DFT results

ScInB₂O₆ (R3̄) (T = 300 K) was studied in r²SCAN, where its cubic anharmonic force as a percentage of the harmonic force at classical thermal displacements equals 13, its percent 4-phonon contribution to τ⁻¹ of heat-carrying phonons equals 3 and its percentage of lattice thermal conductivity from wave-like tunnelling equals 2.